First-principles data

Q: What does PBE+U give for Cs₂CrV₄O₁₃ in No. 8?
A: The volume is 20 Å³/atom.